Simulation summary

Formula, System, Theory, Remark, Log10 of the reverse rate constant in s⁻¹ (250 °C)
"W (110), bare", "reaction Mo(CO)6 → Mo(CO)5* + CO* at a full inhibitor layer of 3-hexyne (bound by hexyne → C6H9* + ½ H2; 3.4 per nm²), 1.48 nm² periodic slab, gas held at 10 Pa", transition-state theory on rev-vdW-DF2//r²SCAN+rVV10, "not checked against measurements; a structure isn't fully relaxed; from a constrained structure, not a true saddle; other bonds change too; with estimated vibrations", 0.2